First-principles data

r²SCAN+U run on Ca3CoNb2O9 [P21/c] finished: E_form = -3.06 eV/atom
r²SCAN+rVV10 run on orthorhombic potassium magnesium bromide K₃MgBr₆ [Cmc2₁] finished: Br-4p N(E_F) per eV per Br atom = 0.10